RPBE on rescaled r2SCAN geometries predicts that cleavage fracture on (111) planes in Ni3Si (space group Pm-3m, No. 221) (L12 structure, cut between atomic planes 2.00 Å apart, with Ni and Si outermost on both sides) (remark: not checked against measurements; may be of another magnetic state) has a relaxed cleavage energy (sum over both faces, 1×1 cell) of 3.42 J/m2, a rigid W_sep (both faces together, unrelaxed) of 3.44 J/m2 and a rigid-block cohesive strength estimated at the separation of maximum traction in r2SCAN of 27.5 GPa.
HSE06 predicts that the point defect B_Se in MgZn3Se4 (space group P-43m, No. 215) (an ordered alloy) (remark: the host's gap may be too narrow) has an E(2-/-) - E_VBM of 2.19 eV and an E_CBM - E(2-/-) of 0.45 eV.